{"compound": "Sr3WO6 (strontium tungsten oxide)", "space_group": "R-3, no. 148", "method": "G0W0@r2SCAN (with r2SCAN's spin-orbit coupling added)", "smallest direct bandgap in single-shot GW (G₀W₀) with spin–orbit effects [eV]": 5.27, "lowest direct bandgap relative to the fundamental bandgap (one-shot GW with spin-orbit interaction) [eV]": 0.16}
{"compound": "Zn2SeCl2", "space_group": "P-4m2, no. 115", "method": "G0W0@r2SCAN (with r2SCAN's spin-orbit coupling added)", "smallest direct bandgap in single-shot GW (G₀W₀) with spin–orbit effects [eV]": 3.89, "lowest direct bandgap relative to the fundamental bandgap (one-shot GW with spin-orbit interaction) [eV]": 0.00}
{"compound": "LiB3", "space_group": "I-4m2", "method": "G0W0@r2SCAN (without spin-orbit coupling, for such light atoms)", "smallest direct bandgap in single-shot GW (G₀W₀) with spin–orbit effects [eV]": 1.49, "lowest direct bandgap relative to the fundamental bandgap (one-shot GW with spin-orbit interaction) [eV]": 0.08}
{"compound": "CsIO3", "space_group": "R3m, no. 160", "method": "G0W0@r2SCAN (with r2SCAN's spin-orbit coupling added)", "smallest direct bandgap in single-shot GW (G₀W₀) with spin–orbit effects [eV]": 5.32, "lowest direct bandgap relative to the fundamental bandgap (one-shot GW with spin-orbit interaction) [eV]": 0.00}